Simulation summary

parallel bilayer of BN midway between Ab Bc and Ab Ca stacking, at -4% biaxial strain, sites lettered from the bottom, anions in capitals / optB86b-vdW (remark: not checked against measurements; sensitive to the choice of valence shells) / energy relative to Ab Bc stacking: 3.69 meV per unit cell / perpendicular distance between facing atomic planes of neighbouring layers: 3.294 Å